DFT results

wurtzite-phase Al0.67Sc0.33N (0001) layer between two grounded Ta-terminated TaC (111) contacts, 8 cation planes thick, ordered alloy with zigzag chains of the rarer cation, rock-salt TaC strained to fit the film, abrupt single-domain model by PBEsol in Quantum ESPRESSO on r2SCAN+rVV10 geometries (remark: the same calculation in HSE06 missed its lab check; carriers spilled into the film in r2SCAN+rVV10, so barriers and fields reflect a pinned band edge, not the interface) => electron barrier Φe at the interface with negative bound polarization charge 0.68 eV, electron Schottky barrier height with polarization pointing toward the interface -0.42 eV, Schottky barrier for holes ΦBp (P away from the contact) 1.76 eV, φBp at the interface where P points from the film into the electrode 2.87 eV
tetragonal BaTiO3(001) film (space group P4mm) between two short-circuited RuO2-terminated SrRuO3(001) electrodes, 13 cation planes thick, ending in BaO, cubic perovskite SrRuO3 strained to fit the film, abrupt single-domain model by TASK on r2SCAN+rVV10 geometries (remark: the same calculation in HSE06 missed its lab check; sensitive to spin) => electron barrier Φe at the interface with negative bound polarization charge 1.17 eV, electron Schottky barrier height with polarization pointing toward the interface 0.57 eV, Schottky barrier for holes ΦBp (P away from the contact) 1.42 eV, φBp at the interface where P points from the film into the electrode 2.03 eV
(0001)-oriented wurtzite AlN between shorted (111)-oriented aluminum electrodes, 10 cation planes thick, fcc Al strained to fit the film, abrupt single-domain model by PBEsol on r2SCAN+rVV10 geometries (remark: the same calculation in HSE06 missed its lab check; an electrode reconstructed) => electron barrier Φe at the interface with negative bound polarization charge 1.81 eV, electron Schottky barrier height with polarization pointing toward the interface 1.88 eV, Schottky barrier for holes ΦBp (P away from the contact) 2.41 eV, φBp at the interface where P points from the film into the electrode 2.34 eV
shorted capacitor of monoclinic (P21/c) HfO2 (001) between Si-ended CoSi2(001) electrodes, 8 cation planes thick, clamped to the polar phase's lattice, twofold axis a along the polar phase's long axis, fluorite-type CoSi2 strained to fit the film, abrupt single-domain model by PBEsol with a finer k-mesh on r2SCAN+rVV10 geometries (remark: the same calculation in HSE06 missed its lab check; the electrode is strained by up to 5.6%) => two-interface average electron barrier Φe 0.60 eV, hole Schottky barrier φp (top and bottom interface average) 3.43 eV
(0001)-oriented wurtzite Al0.67Sc0.33N between shorted (111)-oriented palladium electrodes, 8 cation planes thick, ordered alloy with zigzag chains of the rarer cation, fcc Pd strained to fit the film, abrupt single-domain model by RPBE on r2SCAN+rVV10 geometries (remark: the same calculation in HSE06 missed its lab check) => electron barrier Φe at the interface with negative bound polarization charge 1.81 eV, electron Schottky barrier height with polarization pointing toward the interface 1.56 eV, Schottky barrier for holes ΦBp (P away from the contact) 1.07 eV, φBp at the interface where P points from the film into the electrode 1.32 eV
(0001)-oriented wurtzite GaN between shorted (111)-oriented palladium electrodes, 8 cation planes thick, fcc Pd strained to fit the film, abrupt single-domain model by PBEsol with a finer k-mesh on r2SCAN+rVV10 geometries (remark: the same calculation in HSE06 missed its lab check; in GaN, electron barriers came out too high and hole barriers too low) => electron barrier Φe at the interface with negative bound polarization charge 1.26 eV, electron Schottky barrier height with polarization pointing toward the interface 1.07 eV, Schottky barrier for holes ΦBp (P away from the contact) 0.66 eV, φBp at the interface where P points from the film into the electrode 0.84 eV
a shorted capacitor of polar (Pca21) Hf0.5Zr0.5O2 (001) between W(110) electrodes, 8 cation planes thick, ordered alloy, bcc W strained to fit the film, abrupt single-domain model, polarization counted from cubic fluorite, with Ta in place of all the outermost cations and 1/2 O added for each outermost cation at its top interface, polarized toward the top interface by LDA on r2SCAN+rVV10 geometries (remark: the same calculation in HSE06 missed its lab check) => electron barrier Φe at the interface with negative bound polarization charge 1.26 eV, electron Schottky barrier height with polarization pointing toward the interface 0.98 eV, Schottky barrier for holes ΦBp (P away from the contact) 2.73 eV, φBp at the interface where P points from the film into the electrode 3.01 eV
metal-ferroelectric-metal stack of (111)-oriented Pca2_1 ZrO2 and Ni(111) electrodes at zero bias, 6 cation planes thick, fcc Ni strained to fit the film, abrupt single-domain model, polarization counted from cubic fluorite by PBEsol on r2SCAN+rVV10 geometries (remark: the same calculation in HSE06 missed its lab check) => electron barrier Φe at the interface with negative bound polarization charge 1.30 eV, electron Schottky barrier height with polarization pointing toward the interface 1.34 eV, Schottky barrier for holes ΦBp (P away from the contact) 2.52 eV, φBp at the interface where P points from the film into the electrode 2.47 eV